Simulation summary

[DD-PBE0] chlorine-on-oxygen substitutional defect in InGaZnO4 (amorphous, low density, 5.53 g/cm³), at an O site originally bonded to Zn at 2.07 Å, In at 2.09 Å, In at 2.15 Å, Zn at 2.17 Å, Fermi level at the conduction band minimum, against ½Cl2 and ½O2 (remark: a learned potential made the glass; not checked against measurements; one site in one model): formation energy in charge state +1 = 2.14 eV, formation energy in charge state -1 = 2.16 eV
[RPBE//rev-vdW-DF2] SiH3SiH2 on Ni/Si-terminated NiSi(111) with 2.6 preadsorbed Si atoms per nm², 1.16 nm² cell (remark: the same calculation in rev-vdW-DF2 missed its lab check on clean surfaces): reaction energy of formation from gaseous SiH4 and gaseous H2 = -0.17 eV, change in adsorption energy relative to the clean surface (positive = weaker binding) = 0.21 eV
[r²SCAN+rVV10//rev-vdW-DF2] c-C(CH2CH3)CH2CH2CH2CH2CH2/Ru(0001) (remark: the same calculation in rev-vdW-DF2 missed its lab check): reaction energy of formation from gaseous CH4 and gaseous H2 = 5.24 eV
[optB88-vdW//rev-vdW-DF2] SiN on the Al-terminated (110) surface of Al3Ta (remark: the same calculation in rev-vdW-DF2 missed its lab check): E_f [NH3(g)/SiH4(g)/H2(g) reference] = -0.58 eV
[r²SCAN+rVV10//rev-vdW-DF2] MoO(H2O)(NH2) bound to the (001) face of β-Mo2N terminated by both molybdenum and nitrogen (remark: the same calculation in rev-vdW-DF2 missed its lab check): formation energy (reference phases: Mo(s), NH3(g), H2O(g), H2(g)) = -2.83 eV
[r²SCAN+rVV10//rev-vdW-DF2] SiH2 adsorbed on Si-terminated NiSi2(111) (remark: the same calculation in rev-vdW-DF2 missed its lab check): reaction energy of formation from gaseous SiH4 and gaseous H2 = -0.38 eV
[rev-vdW-DF2] Mo(N(CH3)2)2 adsorbed on Mo(110) (remark: this method missed its lab check): formation energy (reference phases: Mo(s), CH4(g), NH3(g), H2(g)) = 1.75 eV
[rev-vdW-DF2] AlHF(ads) on RhAl(110) with Al/Rh termination (remark: this method missed its lab check; a bond is so stretched that an adsorbate may be little more than its pieces): energy of formation from Al(s) and HF(g) = -3.18 eV
[r²SCAN+rVV10//rev-vdW-DF2] CH* on C-precovered Rh(111), 4.0 C nm⁻², 1.01 nm² cell (remark: the same calculation in rev-vdW-DF2 missed its lab check on clean surfaces; the slab's lower magnetic state isn't used): reaction energy of formation from gaseous CH4 and gaseous H2 = 0.94 eV, change in adsorption energy relative to the clean surface (positive = weaker binding) = 0.34 eV
[r²SCAN+rVV10//rev-vdW-DF2] cyclo[CCCHCHCH] adsorbed on Co/Si-terminated CoSi(100) precovered with 16.2 Si per nm², 1.17 nm² cell (remark: the same calculation in rev-vdW-DF2 missed its lab check on clean surfaces; the surface itself rearranges; the layer rearranges into a lower form than its reference; the layer is metastable; the slab's lower magnetic state isn't used): reaction energy of formation from gaseous CH4 and gaseous H2 = 5.59 eV, change in adsorption energy relative to the clean surface (positive = weaker binding) = -1.20 eV
[r²SCAN] substitutional N at the O site in a-InGaZnO with In:Ga:Zn = 2:3:1, at an O site originally bonded to Ga at 1.88 Å, Ga at 2.02 Å, Zn at 2.12 Å, In at 2.22 Å, Fermi level at the conduction band minimum, against ½N2 and ½O2 (remark: a learned potential made the glass; not checked against measurements, and a related check on crystals missed; one site in one model): formation energy in charge state +1 = 6.03 eV, formation energy in charge state -1 = 3.77 eV
[r²SCAN] interstitial molecular O2 in amorphous indium zinc oxide (In:Zn = 2:1), at a site beside a void where it rests at charge 0 as a triplet O2 molecule, with O bonded to no metal, and O bonded to Zn at 2.27 Å, Zn at 2.45 Å, Fermi level at the conduction band minimum, against O2 gas (remark: a learned potential made the glass; not checked against measurements, and a related check on crystals missed; without dispersion; one site in one model): formation energy in charge state 0 = 0.69 eV, formation energy in charge state -2 = 0.57 eV
[r²SCAN+rVV10//rev-vdW-DF2] CH3CH2C(O)CCHCHCH adsorbed on Co(0001) (remark: the same calculation in rev-vdW-DF2 missed its lab check): E_f [CH4(g)/H2O(g)/H2(g) reference] = 7.20 eV
[HSE06 (relaxed in HSE06)] interstitial H in amorphous In-Ga-Zn oxide (In:Ga:Zn = 3:1:1), mean over sites, Fermi level at the conduction band minimum, against ½H2 (remark: a learned potential made the glass; not checked against measurements; some of its traps are shallow in r2SCAN, and may ionise in a larger cell): formation energy in charge state -1 = 0.86 eV
[r²SCAN+rVV10//rev-vdW-DF2] cyclo[C(CHCH2)CHCHCHCH] adsorbed on Al/Ir-terminated IrAl(110) (remark: the same calculation in rev-vdW-DF2 missed its lab check): reaction energy of formation from gaseous CH4 and gaseous H2 = 6.74 eV
[r²SCAN] V_O near the SiO2/4H-SiC(1-100) interface, 2.6 Å into the amorphous SiO2 from interface 2, at a site bonded to 2 Si, Fermi level at the VBM of 4H-SiC, against O2 molecules (remark: one site in one model; not checked against measurements): defect formation energy in charge state +2 = 6.04 eV, defect formation energy in charge state +1 = 5.99 eV, defect formation energy in charge state 0 = 5.46 eV